Computed values

Crystal, Space group, Case, Method, Result
Sn2SeTe, -, "sheet, +2% biaxial strain in its plane", PBE, E_strained − E_unstrained 8.217 meV atom⁻¹; mean normal membrane stress (tension positive) 1.206 N/m
PtPdSi₂, P2₁/m, [100] axis strained uniaxially by -1.5%, PET-OMat-S (machine-learned potential), E_strained − E_unstrained 1.708 meV atom⁻¹; uniaxial stress σ (positive in tension) -2.227 GPa